Computed values

Ni2AgPb in P4/mmm, tetragonal
functional: r2SCAN
density of states within about 0.4 eV of the Fermi energy: 0.600 states/eV per atom
Hill shear modulus: 32.94 GPa
polycrystalline Young's modulus (Hill): 91.16 GPa
Γ-point frequency of the computational cell's topmost phonon branch: 191.5 cm^-1
ΔE relative to I4/mmm: 36.58 meV atom⁻¹
Poisson's ratio (Voigt–Reuss–Hill average): 0.384

Au7AgCuSn3 in Imm2
functional: PBEsol
density of states within about 0.4 eV of the Fermi energy: 0.310 states/eV per atom

W2Ir6SiGe3 in I4mm, tetragonal
functional: LDA
density of states within about 0.4 eV of the Fermi energy: 0.531 states/eV per atom

TaNb2SiC4 in P3m1, trigonal, ordering with P3m1 symmetry, 20% of pairs unlike
functional: PBEsol
density of states within about 0.4 eV of the Fermi energy: 0.422 states/eV per atom
ΔE relative to the P3m1 ordered structure (40% unlike pairs): 0.193 meV atom⁻¹

Mn2Li5Ga in Pbam, orthorhombic, in the unit cell of Mn2Ag5Ga
functional: r2SCAN
density of states within about 0.4 eV of the Fermi energy: 0.428 states/eV per atom
largest local spin magnetic moment μ_spin: 4.268 μB

Zr2Ni12Si7 in P-3, trigonal, ε_biax = -3.6% in the (11-20) plane
functional: HSE06
density of states within about 0.4 eV of the Fermi energy: 0.311 states/eV per atom
elastic strain energy: 30.55 meV atom⁻¹
average of the two in-plane principal stresses (tension taken as positive): -11.85 GPa

V5Ag7 in C2/m, monoclinic, in the unit cell of V5Pd7
functional: PBEsol
remark: doubtful
density of states within about 0.4 eV of the Fermi energy: 0.993 states/eV per atom
spin polarisation near the Fermi level: -1.39 %
largest local spin magnetic moment μ_spin: 1.008 μB

MgZr2Pt9 in P4/mmm
functional: OFR2
density of states within about 0.4 eV of the Fermi energy: 0.543 states/eV per atom

NbGe7C8 in P3m1, trigonal, in the unit cell of NbSi7C8
functional: r2SCAN
density of states within about 0.4 eV of the Fermi energy: 0.113 states/eV per atom

Fe4Pd4Ni5 in I4/m, tetragonal
functional: r2SCAN
density of states within about 0.4 eV of the Fermi energy: 0.653 states/eV per atom
spin polarisation near the Fermi level: -61.27 %
largest local spin magnetic moment μ_spin: 3.227 μB

RuBiO3 in Pm-3m
functional: vdW-DF
density of states within about 0.4 eV of the Fermi energy: 0.832 states/eV per atom

In5AlP3Sb3 in Amm2, orthorhombic, +2.4% strain along the [010] axis, no transverse cell relaxation
functional: PBEsol
density of states within about 0.4 eV of the Fermi energy: 0.379 states/eV per atom
elastic strain energy: 5.337 meV atom⁻¹
axial stress under uniaxial loading (tensile positive): 2.932 GPa

SnTe2 in Fd-3m, cubic
functional: r2SCAN
density of states within about 0.4 eV of the Fermi energy: 0.572 states/eV per atom

Ti3Ru4Ni2Al3 in P3m1, trigonal
functional: r2SCAN
density of states within about 0.4 eV of the Fermi energy: 0.500 states/eV per atom
ΔE relative to the P-3m1 ordered structure (67% unlike pairs): 5.066 meV atom⁻¹

HfCoGe in Pnma, +1.5% uniaxial strain along [010]
functional: PBEsol
density of states within about 0.4 eV of the Fermi energy: 0.715 states/eV per atom
elastic strain energy: 1.909 meV atom⁻¹
axial stress under uniaxial loading (tensile positive): 2.701 GPa

RbLiAgF6 in P-31c, trigonal
functional: LDA
remark: doubtful: the average over energy may be far from the value at the Fermi level itself, and can even change the other way
density of states within about 0.4 eV of the Fermi energy: 0.604 states/eV per atom

Ga3Al3N4As2 in P3m1
functional: r2SCAN
density of states within about 0.4 eV of the Fermi energy: 0.109 states/eV per atom

Nb4CrB6 in Cmmm, orthorhombic
functional: PBEsol
density of states within about 0.4 eV of the Fermi energy: 0.357 states/eV per atom
spin polarisation near the Fermi level: 16.35 %
largest local spin magnetic moment μ_spin: 1.299 μB

Ca2Nb2SnGe in Cmcm, orthorhombic, uniaxially strained by +1% along [010]
functional: SCAN+rVV10
density of states within about 0.4 eV of the Fermi energy: 0.596 states/eV per atom

V2SSe3 in Pmn21, orthorhombic
functional: SCAN+rVV10
density of states within about 0.4 eV of the Fermi energy: 0.477 states/eV per atom
spin polarisation near the Fermi level: 74.98 %
largest local spin magnetic moment μ_spin: 1.333 μB

BaScP2O8 in P-3m1
functional: LDA
density of states within about 0.4 eV of the Fermi energy: 0.651 states/eV per atom

PtFe15 in Pm-3m, cubic
functional: AM05
density of states within about 0.4 eV of the Fermi energy: 0.886 states/eV per atom
spin polarisation near the Fermi level: 13.04 %
largest local spin magnetic moment μ_spin: 2.418 μB

Pt2Si3 in P-4c2
functional: r2SCAN
density of states within about 0.4 eV of the Fermi energy: 0.346 states/eV per atom

Pb3Si13 in R3m, rhombohedral, P = 4 GPa
functional: PBEsol
density of states within about 0.4 eV of the Fermi energy: 0.178 states/eV per atom

AsSe in Cmc21, at 4.5 GPa
functional: r2SCAN
density of states within about 0.4 eV of the Fermi energy: 0.326 states/eV per atom

Pt3Pd2In in Fddd, orthorhombic, P = 2.5 GPa
functional: r2SCAN
density of states within about 0.4 eV of the Fermi energy: 0.786 states/eV per atom

Ag12Sn2BiSb in I4/mmm
functional: optB88-vdW
density of states within about 0.4 eV of the Fermi energy: 0.283 states/eV per atom

PuPd2Si2 in I4/mmm, tetragonal, ε_biax = +1.6% in the (110) plane
functional: HSE06
density of states within about 0.4 eV of the Fermi energy: 0.448 states/eV per atom

AlGaSnBi2 in P4/nmm, tetragonal
functional: PBEsol
density of states within about 0.4 eV of the Fermi energy: 0.526 states/eV per atom

Ca2Cu2BiSb in P-4m2
functional: r2SCAN+SOC
density of states within about 0.4 eV of the Fermi energy: 0.068 states/eV per atom

Ta3MoSe8 in Imm2, -0.5% uniaxial strain along [100]
functional: r2SCAN+D3(BJ)
density of states within about 0.4 eV of the Fermi energy: 0.556 states/eV per atom
elastic strain energy: 0.288 meV atom⁻¹
axial stress under uniaxial loading (tensile positive): -0.787 GPa

Hf3Co6B3Si2Ge in Fmm2, orthorhombic, ε_biax = -2.25% in the (001) plane
functional: LDA+SOC
density of states within about 0.4 eV of the Fermi energy: 0.526 states/eV per atom
elastic strain energy: 15.54 meV atom⁻¹
average of the two in-plane principal stresses (tension taken as positive): -10.23 GPa